DFT results

crystal  space group  functional  result
intermetallic Y3Pd12Ga  P4/mmm, No. 123  r2SCAN  minimum Pd–Ga interatomic distance 2.71 Å; dNN(Pd–Pd) 2.71 Å; minimum Y–Pd interatomic distance 2.88 Å
C14H11NO4  C2/c, No. 15  r2SCAN with spin–orbit coupling  hole-band spin splitting 0.00 meV; coefficient α of the SOC-induced valence-band spin splitting 0.00 eV Å; conduction-band spin splitting Δc 0.00 meV; linear spin-splitting coefficient of the conduction band 0.00 eV Å